Computed values

Experiment gives TiN (Fm-3m) a work function of 3.74 eV. A (553) slab of TiN (Fm3̄m, No. 225) (bulk-terminated steps on Ti-terminated (111) terraces, second most stable edge termination in PBEsol at chemical potentials midway between the elemental limits, lowest-coordinated atom Ti (CN = 2), N deficit of 0.33 per step period versus bulk plus terraces) was studied in DFT (PBEsol) (remark: not checked against measurements), where its E_vac − E_F equals 4.14 eV.